DFT results

Task: estimate the rev-vdW-DF2 result for hexagonal ZnSnSeTe (P6̄m2).
Answer: V/N 34 A^3/atom

Q: What does DFT (r2SCAN) give for orthorhombic TiTaNb₂Ru₄ (Amm2) (4 GPa)?
A: The V/N is 15 A^3/atom.

Task: estimate the DFT (r2SCAN) result for a two-dimensional crystal of tungsten disulphide (uniaxial strain of -0.5% parallel to the shortest primitive vector).
Answer: lowest optical-branch frequency at the BZ center (negative for an imaginary mode) 293.8 1/cm

Q: What does DFT (PBE) give for InNaS (P4/mmm)?
A: The bulk modulus is 22 GPa.